CdHg2S3 in Cc
functional: Stillinger-Weber (force field)
bulk modulus: 66 GPa

Ga2Se2S in R3m, No. 160
functional: rev-vdW-DF2
remark: doubtful: the cells may differ in a second way, such as a distortion that only some of them made, so their differences needn't come from the stated change
bulk modulus: 39 GPa

RhCo3Ni2Al6 in I4/mmm
functional: r2SCAN
remark: doubtful
bulk modulus: 177 GPa

AuMnS2 in C2/c, No. 15
functional: MACE-MPA-0 (machine-learned potential)
bulk modulus: 29 GPa

RbBe4As3 in P4/mmm, No. 123
functional: PET-OMAD-S (machine-learned potential)
bulk modulus: 49 GPa

Ba4MgIn3 in R-3m
functional: PET-OMat-S (machine-learned potential)
bulk modulus: 22 GPa

titanium orthosilicate (TiSiO4) in Cmmm, No. 65
functional: PBEsol
bulk modulus: 257 GPa

Rh5GaAs in P4/mmm, No. 123
functional: PET-OMat-S (machine-learned potential)
bulk modulus: 195 GPa